Simulation summary

Compound & Case & Method & Remark & Isotropic HFCC of magnesium-25 [MHz] & Axial component b of the ²⁵Mg hyperfine tensor (A$_∥$ = A$_{iso}$ + 2b) [MHz] \\
\hline
magnesium oxide & scandium–vacancy complex (Sc$_{Mg}$–Vac$_{Mg}$), charge +1, spin 1, about C2v symmetry, nucleus: Mg with 6 O at 2.06 to 2.12 Å, 2.12 Å from the atom with the most spin & HSE06 hybrid DFT & HSE06, which gave the structure, may spread the hole too far; the isotropic part lacks core polarization & 1.87 & 0.10 \\